Simulation summary

formula  space group  theory  result
C15H10BF2N3O2  P-1  r2SCAN+rVV10 shifted to the HSE06 gap  principal refractive index at 589 nm (axis inclined 40° to c) 1.68; refractive index at 589 nm in a direction 41° from the a axis 2.25; real part of the refractive index at 589 nm with the electric field 41° off the b axis 3.59
ordered PbZr0.75Ti0.25O3  #6  r2SCAN shifted to the HSE06 gap  refractive index at 589 nm in a direction 43° from the a axis 2.38; nb(589 nm) 2.42; principal refractive index at 589 nm (axis inclined 44° to c) 2.43
francium gadolinium telluride (FrGdTe4)  #125  r2SCAN+rVV10 shifted to the HSE06 gap  ordinary index no at 589 nm (E ⊥ c) 4.33; nc(589 nm) 2.59
C14H11FN2OS  #2  r2SCAN+rVV10 shifted to the HSE06 gap  refractive index at 589 nm in a direction 44° from the a axis 1.61; principal refractive index at 589 nm (axis inclined 31° to c) 1.95; refractive index at 589 nm in a direction 46° from the a axis 2.05
TlCaTeBr  R3m  r2SCAN shifted to the HSE06 gap + SOC  ordinary index no at 589 nm (E ⊥ c) 2.70; nc(589 nm) 2.68
potassium nickel selenide (KNi2Se3)  #166  r2SCAN shifted to the HSE06 gap  ordinary index no at 589 nm (E ⊥ c) 4.37; nc(589 nm) 2.74
ordered CuGa0.5Al0.5Se2  #121  r2SCAN shifted to the HSE06 gap  ordinary index no at 589 nm (E ⊥ c) 2.86; nc(589 nm) 3.09
Li3GdAt6  #5  r2SCAN+rVV10 shifted to the HSE06 gap  principal refractive index at 589 nm (axis inclined 9° to c) 2.19; refractive index at 589 nm nearly parallel to a* 2.20; nb(589 nm) 2.21
Tl2WOCl5  #107  r2SCAN+U+rVV10 shifted to the HSE06 gap  ordinary index no at 589 nm (E ⊥ c) 2.25; nc(589 nm) 2.31
cesium tin chloride (Cs6SnCl8)  #148  r2SCAN+rVV10 shifted to the HSE06 gap  ordinary index no at 589 nm (E ⊥ c) 1.75; nc(589 nm) 1.74
C10H16BrN3  Cc  r2SCAN+rVV10 shifted to the HSE06 gap  refractive index at 589 nm in a direction 30° from the a axis 1.66; nb(589 nm) 1.67; principal refractive index at 589 nm (axis inclined 49° to c) 1.80
potassium hexafluorostannate  #136  r2SCAN shifted to the HSE06 gap  ordinary index no at 589 nm (E ⊥ c) 1.36; nc(589 nm) 1.37
ordered CuI0.5Br0.25Cl0.25  #121  r2SCAN shifted to the HSE06 gap  ordinary index no at 589 nm (E ⊥ c) 2.32; nc(589 nm) 2.31
sodium uranium selenide (Na4USe5)  #87  r2SCAN+rVV10 shifted to the HSE06 gap  ordinary index no at 589 nm (E ⊥ c) 3.14; nc(589 nm) 2.40
Lu4(Te4O10)(SO4)4  P-1  r2SCAN shifted to the HSE06 gap  real part of the refractive index at 589 nm with the electric field 30° off the b axis 1.77; refractive index at 589 nm in a direction 17° from the a axis 1.83; principal refractive index at 589 nm (axis inclined 10° to c) 1.87
manganese titanium selenide (MnTiSe3)  #11  r2SCAN+rVV10 shifted to the HSE06 gap  principal refractive index at 589 nm (axis inclined 24° to c) 3.66; nb(589 nm) 4.35; refractive index at 589 nm in a direction 11° from the a axis 4.59